Task: estimate the r2SCAN+rVV10 result for anatase-phase TiO2 in which 1 Al and 1 V replace Ti atoms in a cell of 16 formula units (lowest-energy configuration found, zero stress, space group Pm, axes of the ideal anatase cell with a ≤ b) (remark: not checked against measurements; includes local shifts around the defects).
Answer: mean polar displacement of Ti along a 0.000 Å, mean polar displacement of Ti along b 0.006 Å and mean polar displacement of Ti along c 0.001 Å

Task: estimate the HSE06 result for manganese at an interstitial site (Mn(i)) in ScAl7N8 (Cm) (alloy with an ordered atomic arrangement) (remark: a lower state may be missing; this method missed its lab check).
Answer: highest stable charge 4 e and lowest stable charge -1 e

Q: What does r2SCAN-D4/SMD//B3LYP-D4 give for the aqueous cleavage of the Cd-Te bond of Cd(OH)(H2O)2-TeH (a cluster model of CdTe) by HCl (3 further explicit waters, etchant at 1 mol/L, its parts already together, a path on which the metal first binds the new group) (remark: this method missed its lab check; the metal has fewer neighbors than in many solids, so may react far more easily than its film; the metal may hold too few waters; ωB97M-V's barriers on metals are below measured ones)?
A: The Gibbs energy barrier at 25 °C (largest rise from the reactants or any minimum reached first) is 59.8 kJ/mol and the log10 of the Eyring rate per bond in s⁻¹ (25 °C, 1 mol/L of preassociated etchant) is 2.3.

Q: What does LAK on r2SCAN geometries give for a Ga atom (bonded to 4 O; 2.92 Å from the defect) at an O vacancy (charge 0; the missing O was bonded to 2 Ga and 1 Zn; nearest metals Zn at 1.3 Å, Ga at 1.5 Å, Ga at 2.9 Å, Ga at 3.2 Å and Ga at 3.3 Å) in amorphous phase of In-Ga-Zn-O with 1:4:1 cation stoichiometry (remark: such values missed their lab check; a learned potential made the glass)?
A: The quadrupole coupling C_Q of ⁷¹Ga is -23.2 MHz.

Q: What does RPBE give for the complex formed by a nitrogen-site vacancy and substitutional carbon on the nitrogen site (VN–CN) in theta-TaN (P-6m2) (lowest-energy structure on the migration pathway) (remark: a rival form or path lies close; a doubtful electronic state; not checked against measurements)?
A: The lowest principal value of the elastic dipole (positive if it expands the crystal) is 0.1 eV, the middle principal value of the elastic dipole (positive if it expands the crystal) is 1.5 eV and the highest principal value of the elastic dipole (positive if it expands the crystal) is 5.1 eV.

Q: What does DD-PBE0 on HSE06 geometries give for N on O's site next to N on O's site in HfO2 (Pca21) (charge -1, spin 1/2, on the O site with 3 Hf at a mean 2.10 Å and the O site with 4 Hf at a mean 2.18 Å, about C1 symmetry, nucleus: O with 4 Hf at 2.12 to 2.26 Å, 2.8 Å from the atom with the most spin) (remark: this charge is never the stable one; the electron may be partly the host's own)?
A: The isotropic ¹⁷O hyperfine coupling a is -8.47 MHz, the axial ¹⁷O hyperfine coupling b (A∥ = a + 2b) is -4.18 MHz, the quadrupole coupling eQVzz/h of ¹⁷O is -1.18 MHz and the net spin on the atom (in its Voronoi cell) is 0.025 electrons.

Q: What does r2SCAN give for MgZnO2 (Pmc21) with W on 12.5% of the Mg sites (2.6×10²¹ cm⁻³) (ordered alloy, periodic array of neutral dopants, at the undoped r2SCAN lattice, no spin-orbit coupling) (remark: not checked against measurements; the host is distorted throughout the cell)?
A: The computed mean energy of the second-lowest majority-spin impurity band in the gap (above the valence band edge) is 2.43 eV, the computed bottom of the second-lowest majority-spin impurity band in the gap (above the valence band edge) is 2.32 eV, the computed top of the second-lowest majority-spin impurity band in the gap (above the valence band edge) is 2.59 eV, the filling of the second-lowest majority-spin impurity band in the gap is 100 %, the share on W of the second-lowest majority-spin impurity band in the gap is 68 % and the share on W's neighbors of the second-lowest majority-spin impurity band in the gap is 20 %.

Q: What does rev-vdW-DF2//r2SCAN+rVV10 give for the reaction Si3H8(g) → Si2H5* + SiH3* (dissociative adsorption; Si2H5 goes to the Si adatom and SiH3 to the Si rest atom) at an adatom and the nearest rest atom (bare Si and bare Si) on clean silicon (111)-2×2 surface with adatoms (1.54 nm² supercell) (remark: r2SCAN+rVV10 missed its lab check on barriers)?
A: The activation barrier (from the adsorbed state) is 0.48 eV, the transition-state energy (relative to the separated reactants) is -0.08 eV, the reverse barrier is 1.96 eV and the overall barrier (largest rise from any state to a later one) is 0.48 eV.

Q: What does r2SCAN+rVV10 give for substitutional zirconium on the aluminum site (ZrAl) in GaAlSb2 (P-4m2) (alloy with an ordered atomic arrangement)?
A: The distance from the Zr atom to its nearest neighbour, Sb (charge +1) is 2.81 Å, the displacement of the Zr atom from the lattice site (charge +1) is 0.04 Å, the distance from the Zr atom to its nearest neighbour, Sb (charge 0) is 2.81 Å and the displacement of the Zr atom from the lattice site (charge 0) is 0.06 Å.

Task: estimate the PBEsol result for the band of the C-C stretch of CH bonded to two C and Ru (mixed with the bend of CH bonded to two C and Ru; the higher in wavenumber of 2 such; 2 modes per cell) at the reacting site before the step O-Ru(C5H5)* + H2O → O-Ru(OH)* + CpH (earlier: RuCp2 binds at O-H and loses Cp as CpH) on hydroxylated (101) face of α-cristobalite SiO2 with 4.9 OH nm⁻² present as single silanols (cell area 1.6 nm²) (remark: such values missed their lab check in r2SCAN+rVV10).
Answer: harmonic wavenumber (intensity-weighted mean) 1352 cm-1

Task: estimate the r2SCAN result for an In atom (bonded to 5 O; 3.29 Å from the defect) at interstitial H (charge -1; as a hydroxyl; nearest metals Zn at 2.6 Å, Zn at 2.6 Å, In at 2.6 Å, In at 2.6 Å and Ga at 2.7 Å) in amorphous phase of In-Ga-Zn-O with 5:1:3 cation stoichiometry (remark: such values missed their lab check, which had only other elements; a learned potential made the glass; metals trap two of the electrons, and in HSE06 such forms are almost never as stable as charge +1; includes a lasting rearrangement of the glass).
Answer: quadrupole coupling C_Q of ¹¹⁵In 141 MHz and field-gradient asymmetry η 0.66

Task: estimate the result of a mean-field microkinetic model on optB88-vdW//rev-vdW-DF2 (worse than guessing on published processes) for thermal ALD of Ru on Ru(10-11) from Ru(tmm)(CO)3, then HCOOH (doses: 10 Pa for 2 s then 100 Pa for 10 s, with 5 s purges, tmm: trimethylenemethane) (remark: this model missed its lab check; the model has no sink for the precursor's carbon, so any that stays limits growth; self-limited growth).
Answer: net Ru growth per cycle (400 °C) 4.5 atoms/nm²